Simulation summary

| compound | symmetry | system | method | remark | surface energy [J/m2] |
|---|---|---|---|---|---|
| IrPt | I41/amd | (001) surface, 15.5 Å film | DFT-LDA | doubtful: it includes the strain energy of another functional's geometry | 2.92 |
| MgPt2Al | I4/mmm | (100) surface, 4.1 Å film | vdW-DF-cx | doubtful: it includes the strain energy of another functional's geometry | 1.70 |
| MnNiGe (001) surface | Pnma | 10.5 Å thick | r2SCAN meta-GGA | - | 1.71 |
| AgCoF$_{4}$ (010) surface | Cmmm | 14.5 Å thick | PBEsol+U | not the ground state; doubtful: it includes the strain energy of another functional's geometry | 0.25 |
| CoNi$_{3}$ (10$\bar{1}$0) surface | R$\bar{3}$m | 4.2 Å thick | PET-OMat-S (machine-learned potential) | - | 2.38 |
| Ge2C | I41/amd | (110) surface, 11.0 Å film | MACE-MPA-0 (machine-learned potential) | - | 1.33 |
| Ti$_{3}$Ru$_{2}$Sn$_{3}$ (10$\bar{1}$0) surface | P$\bar{6}$2m | 18.8 Å thick | AM05 | doubtful: it includes the strain energy of another functional's geometry | 1.92 |
| HfTaC$_{2}$ (100) surface | P4/nmm | 8.0 Å thick | r2SCAN meta-GGA | doubtful: it includes the strain energy of another functional's geometry | 3.59 |
| IrNi$_{3}$CuAl$_{5}$ (110) surface | P4mm | 8.2 Å thick | MACE-MPA-0 (machine-learned potential) | - | 1.44 |
| AuCu$_{2}$In$_{4}$ (100) surface | C2/m | 7.1 Å thick | DFT-LDA | - | 1.20 |
| WMoSi$_{2}$ (110) surface | P4mm | 13.4 Å thick | HSE06 hybrid DFT | doubtful: it includes the strain energy of another functional's geometry | 2.47 |
| PbCdSnS3 | P3m1 | (11-20) surface, 6.0 Å film | PBEsol+D3 | doubtful: it includes the strain energy of another functional's geometry | 0.74 |
| KRhTe$_{2}$ (10$\bar{1}$0) surface | P$\bar{3}$m1 | 7.1 Å thick | DFT (PBEsol) | - | 0.52 |
| TiTaAlN (11$\bar{2}$0) surface | P$\bar{6}$m2 | 7.5 Å thick | DFT (PBEsol) | - | 2.54 |
| Ru$_{2}$RhAl$_{3}$ (10$\bar{1}$0) surface | P$\bar{3}$m1 | 7.3 Å thick | HSE06 hybrid DFT | doubtful: it includes the strain energy of another functional's geometry | 2.93 |
| Zr$_{2}$NbIn (110) surface | P4/mmm | 12.4 Å thick | r2SCAN+D3(BJ) | - | 2.01 |
| CaMg5As4 | P-3m1 | (11-20) surface, 8.6 Å film | PBEsol+D3(BJ) | doubtful: it includes the strain energy of another functional's geometry | 1.20 |
| PtZn$_{3}$ (100) surface | I4/mmm | 5.7 Å thick | HSE06 hybrid DFT | doubtful: it includes the strain energy of another functional's geometry | 1.23 |
| PbSe (10$\bar{1}$0) surface | P6$_{3}$/mmc | 3.6 Å thick | PET-OMAD-S (machine-learned potential) | - | 0.48 |
| La2AlSi | Pmc21 | (010) surface, 6.1 Å film | r2SCAN meta-GGA | - | 1.07 |
| BaPdCuGa$_{2}$ (110) surface | P4/nmm | 8.7 Å thick | PET-OMat-S (machine-learned potential) | - | 0.65 |
| ScAlTa$_{2}$O$_{8}$ (010) surface | Cmmm | 10.1 Å thick | r2SCAN+rVV10 | - | 0.82 |
| Ag4SiO4 | P42/n | (001) surface, 7.0 Å film | SevenNet-l3i5 (machine-learned potential) | - | 0.57 |
| MnPd$_{3}$Ga$_{2}$ (110) surface | P4/mmm | 4.4 Å thick | DFT (PBEsol) | - | 1.17 |